Simulation summary

amorphous In-Zn oxide (In:Zn = 1:2), O atom (bonded to 2 In and 2 Zn; 3.06 Å from the defect) at an O vacancy (charge 0; the missing O was bonded to 2 In and 2 Zn; nearest metals Zn at 2.1 Å, Zn at 2.2 Å, In at 2.3 Å, In at 2.6 Å and Zn at 3.3 Å)
functional: r²SCAN
remark: not checked against measurements; a learned potential made the glass; with the core hole its sign may differ
O 1s XPS binding energy shift (initial-state approximation) referenced to the mean of all O sites in the defect-free film: 0.33 eV
defect-induced initial-state shift in the O 1s binding energy of the same atom: -0.02 eV

a single Sn adatom on bare α-Al2O3(0001)
functional: r²SCAN+rVV10
remark: this method missed its lab check on metal adatoms
E_ads (vs. isolated atom, negative = bound): -1.919 eV

coherent, periodic (111) multilayer of perovskite-phase SrZrO3 and BaZrO3, 3 and 1 cation planes in turn, stress-free, space group P21, pseudocubic axes a ≤ b ≤ c
functional: DFT-LDA
remark: the same calculation in r2SCAN+rVV10 missed its lab check; the cell is polar, so this may be a frozen ferroelectric's response
soft-mode frequency along the a axis: 118 cm⁻¹
frequency of the soft mode polarized along b: 137 cm⁻¹
soft-mode frequency (E ∥ c): 137 cm⁻¹
soft-mode fraction of the ionic dielectric constant along a: 0.21
Δε_soft/ε_ion along b: 0.18
soft-mode dielectric strength normalised to the sum over all polar phonons (E ∥ c): 0.18

HfO2 in the orthorhombic Pbcn structure with 9.38% Y and 9.38% V substitution on the cation sublattice, stress-free, one quasi-random Hf26Y3V3O64 cell
functional: HSE06 on r²SCAN+rVV10 geometries
remark: not checked against measurements
calculated band-gap energy (counting any defect levels): 3.65 eV

non-crystalline In-Ga oxide of metal composition In:Ga = 1:5, O atom (bonded to 3 Ga at 1.88 to 1.90 Å), defect-free, quenched sample 6
functional: r²SCAN with semicore states
remark: such values missed their lab check; a learned potential made the glass
¹⁷O quadrupolar coupling constant C_Q: 5.94 MHz

clean p(2×2)-reconstructed Si0.5Ge0.5(100) surface with asymmetric dimers, Si atom (bonded to 2 H and 2 I) of intact adsorbed SiH2I2, coverage 0.82 per nm²
functional: r²SCAN ΔSCF on r²SCAN+rVV10 geometries
remark: its lab check passed, but had no case like this; one random arrangement of the alloy; at best metastable, as a reacted form is lower
initial-state contribution to the substrate-referenced silicon 2p3/2 binding-energy shift: 1.87 eV

otherwise clean InSb(110), reaction AsH3(g) + CH3* → AsH2* + CH4(g) (exchange with a surface group; the molecule's H atom bonds to the surface group's C atom, and the rest of the molecule stays on the surface) at a surface In atom, a neighbouring Sb bears H, 1.80 nm² cell
functional: HSE06-D3(BJ)//r²SCAN+rVV10
remark: not checked against measurements
activation energy with respect to the adsorbed reactant: 1.02 eV
ETS − E(separated reactants): 0.27 eV
reverse activation energy from the adsorbed products: 1.57 eV

the aqueous cleavage of the Si-O bond of Si(OH)2F-OH by HF2⁻ with NH4⁺, 3 further explicit waters, etchant at 1 mol/L, its parts already together, associative path
functional: ωB97M-V/SMD//B3LYP-D4
remark: this method missed its lab check; in ωB97M-V/SMD it lies below a neighboring minimum, so is no barrier from that side
relative free energy of the second transition structure (H transfer) at 25 °C, with the sum of the isolated reactants set to zero: 17.4 kJ mol⁻¹

Ir(CH2CHCH2)3* → Ir(CH2CHCH2)2(CH2CHCH)* + H* on Ir(211) precovered with 7.7 NH/nm², 1.82 nm² cell
functional: r²SCAN+rVV10//rev-vdW-DF2
remark: the same calculation in rev-vdW-DF2 missed its lab check on clean surfaces' barriers; the layer rearranges into a higher form than its reference, and a lower one may exist
intrinsic activation energy of the surface step, from the adsorbed reactant: 0.19 eV
TS energy vs. gas-phase reactant: -2.41 eV
ETS(covered) − ETS(clean), both relative to the gas phase: 3.74 eV

oxidation of the silicon model compound SiH(SiH3)F–H at the Si–H bond with HO2⁻ in water, 3 further explicit waters, etchant at 1 mol/L, multistep oxidation
functional: ωB97M-V/SMD//B3LYP-D4
remark: this method missed its lab check; probably too high, as this functional overestimates saddles with a long O-O bond
Gibbs energy of activation at 25 °C taken as the largest increase from the reactants or any preceding minimum: 72.3 kJ mol⁻¹
log₁₀(k_TST/s⁻¹) per bond (25 °C, [etchant] = 1 M): 0.1
decimal logarithm of the second-order Eyring rate coefficient per bond in dm³ mol⁻¹ s⁻¹ at 25 °C and infinite dilution: 6.0

carborundum [P6_3mc], B on the Si sublattice at the C-terminated core of the Frank partial dislocation of vacancy character, 4H polytype, Burgers vector 1/4[0001], line along ⟨11-20⟩, fault plane (0001), lowest core structure found, one defect per 12.3 Å of line
functional: HSE06 on r²SCAN geometries
remark: not checked against measurements
most stable charge state at the dislocation core with the Fermi level at mid-gap: 0.00 e
lowest-formation-energy charge state in the bulk crystal, EF at midgap: -1 e
core-site defect level (+1/0) above bulk Ev: 1.46 eV
core-site defect level (0/-1) above bulk Ev: 2.10 eV
bulk defect level (0/-1) above Ev: 0.15 eV

α-quartz silicon dioxide, complex formed by phosphorus at the silicon position and a silicon-site vacancy, net spin 0 μB at charge -1 and 1 μB at charge -2
functional: HISS
remark: a lower electronic state was found; one charge is never the lowest (negative U); such values missed their lab check
vertical electron photoionization energy of the defect in charge state -2: 7.57 eV
Eem for hole capture at q = -2 (vertical, if radiative): 1.41 eV

the reaction SiH3N(CH3)2* → SiH2N(CH3)2* + H* on Si-terminated TaSi2(10-12) precovered with 7.9 CH3 per nm², 1.53 nm² cell
functional: rev-vdW-DF2
remark: this method missed its lab check on clean surfaces' barriers; the layer has a lower arrangement that the search missed; the surface itself rearranges
TS energy vs. gas-phase reactant: 0.35 eV

Na_Zr in a-ZrB2, mean over sites
functional: PBEsol on r²SCAN geometries
remark: not checked against measurements; a learned potential made the glass
substitution energy relative to bulk Na and bulk Zr: 3.17 eV

amorphous In-Ga-Zn oxide (In:Ga:Zn = 3:1:1), Zn atom (bonded to 5 O; to 3 O without the defect; 2.44 Å from the defect) at interstitial H (charge -1; as a hydroxyl; nearest metals Zn at 2.4 Å, Zn at 2.7 Å, In at 2.7 Å, In at 2.9 Å and In at 2.9 Å)
functional: HSE06 on r²SCAN geometries
remark: such values missed their lab check; a learned potential made the glass; metals trap two of the electrons, and in HSE06 such forms are almost never as stable as charge +1; includes a lasting rearrangement of the glass
⁶⁷Zn quadrupolar coupling constant C_Q: -18.3 MHz

non-crystalline In-Zn oxide of metal composition In:Zn = 2:1, In atom (bonded to 5 O; 2.62 Å from the defect) at two interstitial H from a split H2 (charge 0; as one H on metal and a hydroxyl; the metals nearest to either H are Zn at 1.8 Å, In at 2.0 Å, Zn at 2.5 Å, In at 2.6 Å and In at 2.6 Å)
functional: LAK on r²SCAN geometries
remark: such values missed their lab check, which had only other elements; a learned potential made the glass
¹¹⁵In quadrupolar coupling constant C_Q: 179 MHz

gallium(III) arsenide [F-43m], H_i at the As core of the vacancy-type Frank partial, Burgers vector 1/3⟨111⟩, line along ⟨110⟩, fault plane (111), lowest core structure found, one defect per 16.0 Å of line
functional: HSE06 on r²SCAN geometries
remark: not checked against measurements
most stable charge state at the dislocation core with the Fermi level at mid-gap: 1 e
lowest-formation-energy charge state in the bulk crystal, EF at midgap: 1 e
bulk defect level (+1/-1) above Ev: 0.92 eV

transition state for hydrolysis of the Ti-O bond of the Ti(OH)2F-OTi(OH)3 cluster model of TiO2 in water, 3 further explicit waters, in pure water, hydrolysis; at this point: Ti-O breaks
functional: ωB97M-V/SMD//B3LYP-D4
Wiberg bond index of the Ti–O bond to the leaving group: 0.03
charge of the central Ti in Knizia's intrinsic atomic orbital scheme: 1.42 e

β-Si3N4(0001) with 6.0 OH and 6.0 NH per nm², loss peak (mostly the O-H stretch of hydrogen-bonded OH bonded to Si) in the infrared difference spectrum (after less before, reacting groups only, field normal to the surface, 20 cm-1 line width) of the step O-H* + HfCl4 → O-HfCl3* + HCl, 1.5 nm² cell
functional: r²SCAN+rVV10
remark: such values missed their lab check in r2SCAN+rVV10; the product may have lower forms
harmonic frequency: 3602 cm⁻¹

SiH3CH3_ads → CH3_ads + SiH3_ads on the Co/Si-terminated (100) face of CoSi (areal density of preadsorbed Si = 13.7 nm⁻²), 1.17 nm² cell
functional: r²SCAN+rVV10//rev-vdW-DF2
remark: the same calculation in rev-vdW-DF2 missed its lab check on clean surfaces' barriers; the slab's lower magnetic state isn't used
intrinsic activation energy of the surface step, from the adsorbed reactant: 1.74 eV
Ea,rev (from separately adsorbed products): 2.89 eV
TS energy vs. gas-phase reactant: 1.41 eV

an O vacancy holding one H in amorphous In-Al oxide (In:Al = 2:1), mean over sites
functional: HISS
remark: a learned potential made the glass; not checked against measurements
ΔE_fill per H from H2 gas, empty vacancy q = 0, filled vacancy q = +1, EF at CBM (negative = energetically favourable): -0.17 eV
ΔE_fill per H from H2 gas, empty vacancy q = +2, filled vacancy q = +1, EF at CBM (negative = energetically favourable): -0.56 eV

non-crystalline Ga-Zn oxide of metal composition Ga:Zn = 2:1, O atom (of those within 4 Å) whose 1s level changes most at interstitial H (charge -1)
functional: r²SCAN
remark: such values missed their lab check; a learned potential made the glass; some sites include a lasting rearrangement of the glass; most sites probably have a lower form
absolute value of C_Q(¹⁷O), averaged over 32 sites: 4.39 MHz
smallest absolute ¹⁷O quadrupole coupling constant C_Q among 32 sites: 2.11 MHz
maximum magnitude of the ¹⁷O quadrupolar coupling constant C_Q over 32 sites: 6.39 MHz
spread (1 s.d.) in the absolute value of the nuclear quadrupole coupling constant C_Q of ¹⁷O among 32 sites: 1.27 MHz
average absolute ¹⁷O quadrupole coupling constant C_Q for the 14 sites where O is bonded to 2 Ga and 1 Zn: 4.80 MHz
average absolute ¹⁷O quadrupole coupling constant C_Q for the 4 sites where O is bonded to 2 Ga and 2 Zn: 2.60 MHz

fluorinated monoclinic HfO2(-111), with 18.3 F per nm², after adding 6.1 HF per nm², one impact of a neutral 50 eV Ar atom, incident along the normal, aimed at a point 0.1 Å from the highest Hf atom, on a line that passes 1.11 Å from F 1.6 Å above the top and 1.72 Å from F 1.2 Å above the top, slab at 0 K
functional: r²SCAN molecular dynamics
remark: not checked against measurements; the total energy wasn't well conserved; one trajectory, not a mean
kinetic energy of the scattered Ar: 11.17 eV
Ar energy retention on reflection: 22.3 %
kinetic energy of the HF ejected from the front (the lower of its 2 distinct values): 0.58 eV
kinetic energy of the HF ejected from the front (the higher of its 2 distinct values): 2.77 eV
rotational and vibrational kinetic energy of the HF ejected from the front (as it comes clear, the lower of its 2 distinct values): 0.51 eV
rotational and vibrational kinetic energy of the HF ejected from the front (as it comes clear, the higher of its 2 distinct values): 0.75 eV

the aqueous cleavage of the Si-Si bond of Si(SiH3)F2-SiH3 (a cluster model of silicon) by F⁻, 2 further explicit waters, etchant at 1 mol/L, associative path
functional: DLPNO-CCSD(T)/CBS//B3LYP-D4 plus ωB97M-V/SMD solvation
remark: this method missed its lab check
Gibbs energy of activation at 25 °C taken as the largest increase from the reactants or any preceding minimum: 62.6 kJ mol⁻¹
log₁₀(k_TST/s⁻¹) per bond (25 °C, [etchant] = 1 M): 1.8

Ca located at the Σ7 (321)[-111] symmetrical tilt grain boundary in body-centred cubic Mo, substituting on the most open Mo site, one solute atom per 0.93 nm²
functional: r²SCAN
remark: this method missed its lab check
segregation energy from substitutional solution in bulk molybdenum (negative when the solute is bound): -1.78 eV

orthorhombic antipolar Hf0.5Zr0.5O2 (space group No. 61, Pbca) containing yttrium on 12.5% of its cation sites and charge-balancing oxygen vacancies on 3.12% of its O sites, clamped to the polar phase's (111) plane at 0% biaxial strain, in its own lowest orientation, one quasi-random Hf14Zr14Y4O62 cell
functional: HSE06 on r²SCAN+rVV10 geometries
remark: not checked against measurements
total energy difference with respect to the Pca2_1 ferroelectric film: 0.1 meV per formula unit

Si–N bond cleavage by F⁻ in the silicon nitride cluster model Si(NH2)3-NH2 in aqueous solution, no further explicit waters, etchant at 1 mol/L, associative path
functional: B3LYP-D4/C-PCM
remark: this method missed its lab check; with so few waters the barrier may be far off; ωB97M-V's Si-N barriers are far below those from measured etch rates
free energy difference at 25 °C between the two points that fix the ωB97M-V barrier (upper minus lower): 129.2 kJ mol⁻¹

ruthenium metal [P6_3/mmc], interstitial-interstitial H–N complex, 96-site supercell, 4.72 Å apart, sharing no host neighbours, H beside 6 Ru, N beside 6 Ru
functional: r²SCAN
change in relaxation volume upon pair formation: 0.0 Å^3
largest shift in position of any host atom: 0.13 Å
q_Bader(H): -0.20 e
nearest H–Ru separation: 1.91 Å
q_Bader(N): -1.09 e
nearest N–Ru separation: 2.00 Å

near-interface V_Ga, fully strained (pseudomorphic) Al0.5Ga0.5N on GaN(0001), 3.6 Å into the GaN from interface 1, the Ga face, (0001), of GaN against Al0.5Ga0.5N, at a site bonded to 4 N
functional: HSE
remark: one site in one model
net spin magnetic moment in charge state -3: 0.00 μB
shortest distance between N atoms on opposite sides of the vacancy, charge state -3: 3.48 Å

amorphous mixed oxide of indium, gallium and zinc in the atomic proportions 5:1:3, O atom (bonded to 3 In; to 4 In without the defect; 1.54 Å from the defect) at an O vacancy holding two H (charge +2; as one H on metal and a hydroxyl; the missing O was bonded to 2 In and 2 Zn; nearest metals In at 1.9 Å, Zn at 2.1 Å, Zn at 2.2 Å, In at 2.6 Å and Zn at 3.7 Å)
functional: r²SCAN
remark: such values missed their lab check; a learned potential made the glass
¹⁷O quadrupolar coupling constant C_Q: -4.02 MHz
ηQ: 0.60

cubic gallium(III) phosphide, complex formed by cadmium at the gallium position and a gallium-site vacancy, charge -2
functional: r²SCAN
remark: such values missed their lab check, which had only other elements; one k-point can split like atoms by about 0.3 eV
defect-induced change in the 2p binding energy of one phosphorus atom 1.5 Å from the center of the defect (initial-state model, relative to the perfect crystal): -0.07 eV
P 2p core-electron binding energy shift ΔCEBE referenced to defect-free bulk (initial-state model, mean of 2 atoms at a distance of 2.8 Å from the defect centre): -1.40 eV
P 2p core-electron binding energy shift ΔCEBE referenced to defect-free bulk (initial-state model, mean of 2 atoms at a distance of 3.2 Å from the defect centre): -0.96 eV
Ga 2p core-electron binding energy shift ΔCEBE referenced to defect-free bulk (initial-state model, mean of 2 atoms at a distance of 3.3 Å from the defect centre): -0.46 eV
Ga 2p core-electron binding energy shift ΔCEBE referenced to defect-free bulk (initial-state model, mean of 2 atoms at a distance of 3.4 Å from the defect centre): -0.91 eV
defect-induced change in the 2p binding energy of one phosphorus atom 3.4 Å from the center of the defect (initial-state model, relative to the perfect crystal): 0.33 eV

diamond-cubic germanium [Fd-3m], substitutional gold, at the measured lattice, charge -2, spin 1/2, about Cs symmetry, nucleus: Ge with 4 Ge at 2.45 to 2.46 Å, 4.05 Å from the atom with the most spin, mean of 2 alike
functional: DD-PBE0 on HSE06 geometries
remark: sensitive to the k-mesh; the isotropic part lacks core polarization
⁷³Ge isotropic HF parameter a: -10.0 MHz
⁷³Ge anisotropic hf coupling A_aniso (A∥ = A_iso + 2A_aniso): -1.82 MHz